First-principles data

r2SCAN run on ZrAlSbO6 (space group P42nm) (remark: signs depend on the cell's orientation) finished: piezoelectric charge constant (d15) = -3.8 pC/N, piezoelectric charge constant (d31) = -0.7 pC/N, piezoelectric charge constant (d33) = 0.7 pC/N
r2SCAN run on Be2SeS (space group I-42d) (remark: signs depend on the cell's orientation) finished: piezoelectric charge constant (d14) = 3.2 pC/N, piezoelectric charge constant (d36) = 3.2 pC/N
r²SCAN+U and HSE06 run on MoZrGaO6 (space group P42nm) (remark: signs depend on the cell's orientation) finished: piezoelectric charge constant (d15) = -29.1 pC/N, piezoelectric charge constant (d31) = -1.1 pC/N, piezoelectric charge constant (d33) = 3.3 pC/N
r2SCAN run on Ga7InAs8 (space group F-43m) (remark: signs depend on the cell's orientation) finished: piezoelectric charge constant (d14) = -4.1 pC/N
r²SCAN+U and HSE06 run on MnSb3P6O24 (space group P1) (remark: signs depend on the cell's orientation) finished: piezoelectric charge constant (d21) = 0.7 pC/N, piezoelectric charge constant (d22) = -0.8 pC/N, piezoelectric charge constant (d23) = 0.4 pC/N, piezoelectric charge constant (d24) = -2.3 pC/N, piezoelectric charge constant (d25) = -2.9 pC/N, piezoelectric charge constant (d26) = -1.3 pC/N
r²SCAN and HSE06 run on IrBaSbO6 (space group P312) (remark: signs depend on the cell's orientation) finished: piezoelectric charge constant (d14) = 2.8 pC/N, piezoelectric charge constant (d22) = -2.1 pC/N
r²SCAN+rVV10 and r²SCAN run on AlInZnTe3Se (space group P1) (remark: signs depend on the cell's orientation) finished: piezoelectric charge constant (d11) = -0.9 pC/N, piezoelectric charge constant (d12) = 0.6 pC/N, piezoelectric charge constant (d13) = 0.6 pC/N, piezoelectric charge constant (d14) = -4.4 pC/N, piezoelectric charge constant (d15) = 1.7 pC/N, piezoelectric charge constant (d16) = -0.2 pC/N
r²SCAN+rVV10 and r²SCAN run on GaInZnTe2Se2 (space group P1) (remark: signs depend on the cell's orientation) finished: piezoelectric charge constant (d31) = -1.7 pC/N, piezoelectric charge constant (d32) = 1.6 pC/N, piezoelectric charge constant (d33) = 0.0 pC/N, piezoelectric charge constant (d34) = 0.7 pC/N, piezoelectric charge constant (d35) = -1.3 pC/N, piezoelectric charge constant (d36) = 6.5 pC/N
r²SCAN+rVV10 and r²SCAN run on HoCsSiS4 (space group P212121) (remark: signs depend on the cell's orientation) finished: piezoelectric charge constant (d14) = 0.3 pC/N, piezoelectric charge constant (d25) = 3.0 pC/N, piezoelectric charge constant (d36) = -2.1 pC/N
r²SCAN+rVV10 and r²SCAN run on SnBeCu2Te4 (space group I-4) (remark: signs depend on the cell's orientation) finished: piezoelectric charge constant (d14) = 0.5 pC/N, piezoelectric charge constant (d15) = -1.6 pC/N, piezoelectric charge constant (d31) = -0.5 pC/N, piezoelectric charge constant (d36) = -2.4 pC/N
r2SCAN run on Mg2SiO4 (space group Cmc21) (remark: signs depend on the cell's orientation) finished: piezoelectric charge constant (d15) = 8.2 pC/N, piezoelectric charge constant (d24) = 3.6 pC/N, piezoelectric charge constant (d31) = 1.3 pC/N, piezoelectric charge constant (d32) = 5.7 pC/N, piezoelectric charge constant (d33) = -2.5 pC/N
r2SCAN run on Ag2MgSiS4 (space group I-42m) (remark: signs depend on the cell's orientation) finished: piezoelectric charge constant (d14) = -12.3 pC/N, piezoelectric charge constant (d36) = -14.0 pC/N
PBEsol+U run on V5CuO12 (space group C2) (remark: signs depend on the cell's orientation) finished: piezoelectric charge constant (d14) = -0.8 pC/N, piezoelectric charge constant (d16) = 3.2 pC/N, piezoelectric charge constant (d21) = 3.6 pC/N, piezoelectric charge constant (d22) = -3.3 pC/N, piezoelectric charge constant (d23) = 1.1 pC/N, piezoelectric charge constant (d25) = -1.1 pC/N
r2SCAN run on tetragonal Ru2Si3 (space group P-4c2) (remark: signs depend on the cell's orientation) finished: piezoelectric charge constant (d15) = 7.7 pC/N, piezoelectric charge constant (d31) = 17.2 pC/N
r2SCAN run on melilite-type ZnCa2Si2O7 (remark: signs depend on the cell's orientation) finished: piezoelectric charge constant (d14) = 5.4 pC/N, piezoelectric charge constant (d36) = -1.9 pC/N
r2SCAN run on orthorhombic InAgS2 (remark: signs depend on the cell's orientation) finished: piezoelectric charge constant (d15) = -16.0 pC/N, piezoelectric charge constant (d24) = -13.6 pC/N, piezoelectric charge constant (d31) = -5.4 pC/N, piezoelectric charge constant (d32) = -5.4 pC/N, piezoelectric charge constant (d33) = 9.9 pC/N
r²SCAN and HSE06 run on MgPt3S6O24 (space group R3) (remark: signs depend on the cell's orientation) finished: piezoelectric charge constant (d11) = 1.3 pC/N, piezoelectric charge constant (d14) = -1.2 pC/N, piezoelectric charge constant (d15) = -1.6 pC/N, piezoelectric charge constant (d22) = -0.1 pC/N, piezoelectric charge constant (d31) = -1.4 pC/N, piezoelectric charge constant (d33) = 5.3 pC/N
r2SCAN run on GaInCaF6 (space group P312) (remark: signs depend on the cell's orientation) finished: piezoelectric charge constant (d14) = 33.2 pC/N, piezoelectric charge constant (d22) = -44.6 pC/N
r2SCAN run on Ga2ZnTeS3 (space group P1) (remark: signs depend on the cell's orientation) finished: piezoelectric charge constant (d21) = 0.4 pC/N, piezoelectric charge constant (d22) = 0.7 pC/N, piezoelectric charge constant (d23) = -0.5 pC/N, piezoelectric charge constant (d24) = -0.5 pC/N, piezoelectric charge constant (d25) = -1.4 pC/N, piezoelectric charge constant (d26) = 0.7 pC/N
r2SCAN run on InZn3CuS5 (space group P1) (remark: signs depend on the cell's orientation) finished: piezoelectric charge constant (d11) = 2.7 pC/N, piezoelectric charge constant (d12) = -1.7 pC/N, piezoelectric charge constant (d13) = -1.7 pC/N, piezoelectric charge constant (d14) = 0.0 pC/N, piezoelectric charge constant (d15) = 0.2 pC/N, piezoelectric charge constant (d16) = -0.1 pC/N
r²SCAN+rVV10 and r²SCAN run on BaB2Se4 (space group Cc) (remark: signs depend on the cell's orientation) finished: piezoelectric charge constant (d31) = 3.5 pC/N, piezoelectric charge constant (d32) = -9.3 pC/N, piezoelectric charge constant (d33) = 13.1 pC/N, piezoelectric charge constant (d35) = 20.5 pC/N
r2SCAN run on SnCu2BaS4 (space group P3121) (remark: signs depend on the cell's orientation) finished: piezoelectric charge constant (d11) = 2.4 pC/N, piezoelectric charge constant (d14) = -1.0 pC/N
r²SCAN+U and HSE06 run on InGaCrF6 (space group C2) (remark: signs depend on the cell's orientation) finished: piezoelectric charge constant (d14) = -2.0 pC/N, piezoelectric charge constant (d16) = 7.4 pC/N, piezoelectric charge constant (d21) = 3.1 pC/N, piezoelectric charge constant (d22) = -0.3 pC/N, piezoelectric charge constant (d23) = 5.5 pC/N, piezoelectric charge constant (d25) = 2.8 pC/N
r2SCAN run on GaInCa2O5 (space group Cmc21) (remark: signs depend on the cell's orientation) finished: piezoelectric charge constant (d15) = 7.7 pC/N, piezoelectric charge constant (d24) = -1.0 pC/N, piezoelectric charge constant (d31) = 0.6 pC/N, piezoelectric charge constant (d32) = -3.1 pC/N, piezoelectric charge constant (d33) = 5.8 pC/N
r2SCAN run on melilite-type ZnBa2Ge2O7 (remark: signs depend on the cell's orientation) finished: piezoelectric charge constant (d14) = 4.0 pC/N, piezoelectric charge constant (d36) = -0.9 pC/N
r2SCAN run on CsSi(P2O7)F (space group P21) (remark: signs depend on the cell's orientation) finished: piezoelectric charge constant (d14) = -1.2 pC/N, piezoelectric charge constant (d16) = -2.8 pC/N, piezoelectric charge constant (d21) = -1.4 pC/N, piezoelectric charge constant (d22) = 1.6 pC/N, piezoelectric charge constant (d23) = -4.6 pC/N, piezoelectric charge constant (d25) = 0.0 pC/N
r2SCAN run on MgCaSrSi2O7 (space group P21) (remark: signs depend on the cell's orientation) finished: piezoelectric charge constant (d34) = -1.7 pC/N, piezoelectric charge constant (d36) = 6.0 pC/N
r²SCAN+U and HSE06 run on TiLiP2O7 (space group P21) (remark: signs depend on the cell's orientation) finished: piezoelectric charge constant (d34) = 3.1 pC/N, piezoelectric charge constant (d36) = 0.2 pC/N
r2SCAN run on SrSi6N8 (space group Imm2) (remark: signs depend on the cell's orientation) finished: piezoelectric charge constant (d15) = -4.6 pC/N, piezoelectric charge constant (d24) = 3.5 pC/N, piezoelectric charge constant (d31) = -4.0 pC/N, piezoelectric charge constant (d32) = 2.3 pC/N, piezoelectric charge constant (d33) = -2.7 pC/N
r²SCAN and HSE06 run on MnCaOSe (space group Cmc21) (remark: signs depend on the cell's orientation) finished: piezoelectric charge constant (d15) = -10.6 pC/N, piezoelectric charge constant (d24) = -14.5 pC/N, piezoelectric charge constant (d31) = -0.4 pC/N, piezoelectric charge constant (d32) = -3.5 pC/N, piezoelectric charge constant (d33) = 2.4 pC/N
r²SCAN+rVV10 and r²SCAN run on Sn2Cd2AsP3 (space group C2) (remark: signs depend on the cell's orientation) finished: piezoelectric charge constant (d34) = -1.6 pC/N, piezoelectric charge constant (d36) = -1.8 pC/N
r²SCAN+rVV10 and r²SCAN run on BiCa2Ba2SbS (space group I4mm) (remark: signs depend on the cell's orientation) finished: piezoelectric charge constant (d15) = -0.2 pC/N, piezoelectric charge constant (d31) = 0.1 pC/N, piezoelectric charge constant (d33) = -0.8 pC/N